{"formula": "clean (111) surface of copper", "case": "reaction HfCl4 → HfCl3* + Cl* at a full inhibitor layer of p-toluidine (bound by toluidine → C7H8N* + ½ H2; 4.0 per nm²), 1.48 nm² cell, gas at 10 Pa", "xc": "transition-state theory on optB88-vdW//r²SCAN+rVV10", "remark": "not checked against measurements; from a constrained structure, not a true saddle; the inhibitors move aside, over an unknown barrier; the product can fall back, so it assumes a further step that takes 1 s; the top may be a constrained point on the way into the layer; with estimated vibrations", "log10(r_net / s⁻¹) per site at 150 °C, competing reactions neglected": -10.8, "log10(r_net / s⁻¹) per site at 250 °C, competing reactions neglected": -11.1, "log10(r_net / s⁻¹) per site at 350 °C, competing reactions neglected": -11.2}
{"formula": "clean (110) surface of molybdenum", "case": "reaction MoO2Cl2 → MoO2Cl* + Cl* at a full inhibitor layer of phenylphosphonic acid (bound by PhPO3H2 → PC6H6O3* + ½ H2; 2.0 per nm²), less one molecule per cell,, 1.54 nm² cell, gas at 10 Pa", "xc": "transition-state theory on r²SCAN+rVV10", "remark": "not checked against measurements; an upper limit; with estimated vibrations", "log10(r_net / s⁻¹) per site at 250 °C, competing reactions neglected": 4.2, "log10(r_net / s⁻¹) per site at 400 °C, competing reactions neglected": 4.2, "log10(r_net / s⁻¹) per site at 550 °C, competing reactions neglected": 4.1}
{"formula": "bare TiN(100) surface", "case": "reaction Mo(CO)6 → Mo(CO)5* + CO* at a full inhibitor layer of 1-hexyne (bound by BuCCH → C6H9* + ½ H2; 5.6 per nm²), 1.78 nm² cell, gas at 10 Pa", "xc": "transition-state theory on optB88-vdW//r²SCAN+rVV10", "remark": "not checked against measurements; from a constrained structure, not a true saddle; its electronic state is in doubt; the final products' energy is unknown; the inhibitors move aside, over an unknown barrier; with estimated vibrations", "log10(r_net / s⁻¹) per site at 150 °C, competing reactions neglected": -47.5, "log10(r_net / s⁻¹) per site at 250 °C, competing reactions neglected": -38.8, "log10(r_net / s⁻¹) per site at 350 °C, competing reactions neglected": -32.9}
{"formula": "wurtzite CoO(0001) with 5.7 bridging OH per nm² (a model of cobalt's native oxide)", "case": "reaction O-[C3H9Si]* + HfCl4 → O-HfCl3* + [C3H9Si]Cl at a full inhibitor layer of (dimethylamino)trimethylsilane (bound by SiMe3(NMe2) + H* → SiC3H9* + C2H7N; 2.8 per nm²), less one molecule per cell,, 1.40 nm² cell, gas at 10 Pa", "xc": "transition-state theory on rev-vdW-DF2//r²SCAN+rVV10", "remark": "not checked against measurements; a higher saddle may lie on the way; from a constrained structure, not a true saddle; this method nearly closes the oxide's gap; with estimated vibrations", "log10(r_net / s⁻¹) per site at 150 °C, competing reactions neglected": -12.7, "log10(r_net / s⁻¹) per site at 250 °C, competing reactions neglected": -7.7, "log10(r_net / s⁻¹) per site at 350 °C, competing reactions neglected": -4.4}
{"formula": "amorphous WO3 with 4.1 OH per nm² (a model of tungsten's native oxide)", "case": "reaction O-H* + MoCl5 → O-MoCl4* + HCl at a full inhibitor layer of acetic acid (bound by AcOH + OH* → C2H3O2* + H2O; 3.4 per nm²), less one molecule per cell,, 1.46 nm² cell, gas at 10 Pa", "xc": "transition-state theory on rev-vdW-DF2//r²SCAN+rVV10", "remark": "not checked against measurements; a product has no bond to the surface, and might desorb; an unconfirmed saddle; may be too low, as electrons probably enter the slab's coarsely sampled conduction band; one patch of a glass that a learned potential made; with estimated vibrations", "log10(r_net / s⁻¹) per site at 250 °C, competing reactions neglected": -5.5, "log10(r_net / s⁻¹) per site at 400 °C, competing reactions neglected": -4.4, "log10(r_net / s⁻¹) per site at 550 °C, competing reactions neglected": -3.7}
{"formula": "W(110)-(2×1)-O (0.5 ML, threefold hollow sites)", "case": "reaction [C6H6N]* + HfCl4 → Cl* + [C6H6N]HfCl3* at a full inhibitor layer of aniline (bound by aniline → C6H6N* + ½ H2; 3.5 per nm²), less one molecule per cell,, 1.70 nm² cell, gas at 10 Pa", "xc": "transition-state theory on rev-vdW-DF2//r²SCAN+rVV10", "remark": "not checked against measurements; from a constrained structure, not a true saddle; other bonds change too; the product can fall back, so it assumes a further step that takes 1 s; with estimated vibrations", "log10(r_net / s⁻¹) per site at 150 °C, competing reactions neglected": 1.9, "log10(r_net / s⁻¹) per site at 250 °C, competing reactions neglected": 0.0, "log10(r_net / s⁻¹) per site at 350 °C, competing reactions neglected": -2.1}
{"formula": "amorphous SiO2 with 4.1 OH per nm², carrying the product of O-H* + Mo(MeCp)(CO)2(NO) → O-Mo(CO)2(NO)* + MeCpH", "case": "reaction Mo(CO)2(NO)* + H2 → Mo(CO)(NO)(H2)* + CO, 1.45 nm² cell, gas at 10 Pa", "xc": "transition-state theory on ωB97M-V//r²SCAN+rVV10", "remark": "not checked against measurements; one patch of a glass that a learned potential made; the saddle may be that of another motion; the slab has a lower form", "log10(r_net / s⁻¹) per site at 150 °C, competing reactions neglected": -7.7, "log10(r_net / s⁻¹) per site at 250 °C, competing reactions neglected": -5.6, "log10(r_net / s⁻¹) per site at 350 °C, competing reactions neglected": -4.2, "log10(r_net / s⁻¹) per site at 450 °C, competing reactions neglected": -3.1}
{"formula": "a-HfO2 with an OH site density of 6.7 sites/nm²", "case": "reaction O-H* + Hf(MeCp)2Me2 → O-Hf(MeCp)Me2* + MeCpH (Hf(MeCp)2Me2 = dimethylbis(methylcyclopentadienyl)hafnium) at a full inhibitor layer of acetylacetone (enol) (bound by Hacac + OH* → C5H7O2* + H2O; 3.3 per nm²), less one molecule per cell,, 1.19 nm² cell, gas at 10 Pa", "xc": "transition-state theory on ωB97M-V//r²SCAN+rVV10", "remark": "not checked against measurements; from a constrained structure, not a true saddle; one patch of a glass that a learned potential made; the final products' energy is unknown; with estimated vibrations", "log10(r_net / s⁻¹) per site at 150 °C, competing reactions neglected": -42.3, "log10(r_net / s⁻¹) per site at 250 °C, competing reactions neglected": -34.7, "log10(r_net / s⁻¹) per site at 350 °C, competing reactions neglected": -29.6}
{"formula": "bare Ru(0001)", "case": "reaction C5H9O2* + H2O → tBuCOOH + OH* at a full inhibitor layer of pivalic acid (bound by tBuCOOH → C5H9O2* + ½ H2; 3.8 per nm²), 1.57 nm² cell, gas at 10 Pa", "xc": "transition-state theory on optB88-vdW//r²SCAN+rVV10", "remark": "r2SCAN+rVV10 missed its lab check on layers' densities and losses; the loss may only thin the layer; with estimated vibrations", "log10(r_net / s⁻¹) per site at 150 °C, competing reactions neglected": -5.0, "log10(r_net / s⁻¹) per site at 250 °C, competing reactions neglected": -2.7, "log10(r_net / s⁻¹) per site at 350 °C, competing reactions neglected": -1.1, "log10(r_net / s⁻¹) per site at 450 °C, competing reactions neglected": 0.0}
{"formula": "a-InGaZnO4 with an OH site density of 6.9 sites/nm²", "case": "reaction [C6H5N]H* + Ru(EtCp)2 → [C6H5N]Ru(EtCp)* + EtCpH (Ru(EtCp)2 = bis(ethylcyclopentadienyl)ruthenium) at a full inhibitor layer of aniline (bound by aniline + OH* → C6H6N* + H2O; 4.3 per nm²), 1.16 nm² cell, gas at 10 Pa", "xc": "transition-state theory on r²SCAN+rVV10", "remark": "not checked against measurements; from a constrained structure, not a true saddle; its electronic state is in doubt; one patch of a glass that a learned potential made; the final products' energy is unknown; the slab has a lower form; with estimated vibrations", "log10(r_net / s⁻¹) per site at 150 °C, competing reactions neglected": -68.9, "log10(r_net / s⁻¹) per site at 250 °C, competing reactions neglected": -56.0, "log10(r_net / s⁻¹) per site at 350 °C, competing reactions neglected": -47.2}
{"formula": "a-MoO3 surface (4.1 OH nm⁻²) representing the native oxide of molybdenum", "case": "reaction [C2H3O2]* + MoO2Cl2 → Cl* + [C2H3O2]MoO2Cl* at a full inhibitor layer of acetic acid (bound by AcOH + OH* → C2H3O2* + H2O; 4.1 per nm²), 1.46 nm² cell, gas at 10 Pa", "xc": "transition-state theory on HSE06-D3(BJ)//r²SCAN+rVV10", "remark": "not checked against measurements; a structure isn't fully relaxed; from a constrained structure, not a true saddle; one patch of a glass that a learned potential made; the product can fall back, so it assumes a further step that takes 1 s; the reference layer relaxed to a lower form; with estimated vibrations", "log10(r_net / s⁻¹) per site at 250 °C, competing reactions neglected": -6.4, "log10(r_net / s⁻¹) per site at 400 °C, competing reactions neglected": -8.1, "log10(r_net / s⁻¹) per site at 550 °C, competing reactions neglected": -9.2}
{"formula": "Si(100)-(2×1) with H-Si-Si-H surface dimers (one H per dimer atom)", "case": "reaction MoO2(acac)2 → MoO2(acac)* + acac* (opening one of the surface's Si-Si bonds; MoO2(acac)2 = bis(acetylacetonato)dioxomolybdenum), 2.36 nm² cell, gas at 10 Pa", "xc": "transition-state theory on optB88-vdW//r²SCAN+rVV10", "remark": "r2SCAN+rVV10 missed its lab check on sticking probabilities; a higher saddle may lie on the way; an unconfirmed saddle; other bonds change too; the product can fall back, so it assumes a further step that takes 1 s; with estimated vibrations", "log10(r_net / s⁻¹) per site at 150 °C, competing reactions neglected": -11.0, "log10(r_net / s⁻¹) per site at 250 °C, competing reactions neglected": -11.7, "log10(r_net / s⁻¹) per site at 350 °C, competing reactions neglected": -12.3, "log10(r_net / s⁻¹) per site at 450 °C, competing reactions neglected": -12.8}
{"formula": "a-Al2O3 with an OH site density of 7.2 sites/nm²", "case": "reaction C11H19O2* + H2 → Hthd + H* at a full inhibitor layer of 2,2,6,6-tetramethyl-3,5-heptanedione (enol) (bound by Hthd + OH* → C11H19O2* + H2O; 1.8 per nm²), 1.11 nm² cell, gas at 10 Pa", "xc": "transition-state theory on optB88-vdW//r²SCAN+rVV10", "remark": "r2SCAN+rVV10 missed its lab check on layers' densities and losses; a higher saddle may lie on the way; crowded by its periodic images; one patch of a glass that a learned potential made; the slab has a lower form", "log10(r_net / s⁻¹) per site at 150 °C, competing reactions neglected": -25.4, "log10(r_net / s⁻¹) per site at 250 °C, competing reactions neglected": -18.9, "log10(r_net / s⁻¹) per site at 350 °C, competing reactions neglected": -14.6, "log10(r_net / s⁻¹) per site at 450 °C, competing reactions neglected": -11.6}
{"formula": "Cu native-oxide surrogate, Cu2O(100) with 5.6 bridging OH per square nanometer", "case": "reaction Ru(cymene)(chd) → C16H21Ru* + H* (by C-H scission, and then H2O leaves to the gas, taking the surface's OH with it; Ru(cymene)(chd) = (1,3-cyclohexadiene)(p-cymene)ruthenium), 1.43 nm² cell, gas at 10 Pa", "xc": "transition-state theory on HSE06-D3(BJ)//r²SCAN+rVV10", "remark": "r2SCAN+rVV10 missed its lab check on sticking probabilities; a lower path may exist; an upper limit; crowded by its periodic images", "log10(r_net / s⁻¹) per site at 150 °C, competing reactions neglected": -6.3, "log10(r_net / s⁻¹) per site at 250 °C, competing reactions neglected": -4.0, "log10(r_net / s⁻¹) per site at 350 °C, competing reactions neglected": -3.6, "log10(r_net / s⁻¹) per site at 450 °C, competing reactions neglected": -3.4}
{"formula": "distorted bare cubic TaN(100) surface", "case": "reaction Hf(NMe2)4 → C8H23HfN4* + H* (by C-H scission, on the surface's metal atoms; Hf(NMe2)4 = tetrakis(dimethylamido)hafnium) at a full inhibitor layer of aniline (bound by aniline → C6H6N* + ½ H2; 3.9 per nm²), 1.54 nm² cell, gas at 10 Pa", "xc": "transition-state theory on r²SCAN+rVV10", "remark": "not checked against measurements; a product has no bond to the surface, and might desorb; from a constrained structure, not a true saddle; its electronic state is in doubt; the ideal slab's distortion is peculiar to this cell; with estimated vibrations", "log10(r_net / s⁻¹) per site at 150 °C, competing reactions neglected": -29.4, "log10(r_net / s⁻¹) per site at 250 °C, competing reactions neglected": -25.5, "log10(r_net / s⁻¹) per site at 350 °C, competing reactions neglected": -22.8}